ωB97X-D3(BJ) gives gaseous ZrH(NHMe)3⁺ (doublet, cation of: hydridotris(methylamido)zirconium) a largest ∠N–Zr–N of 117 °.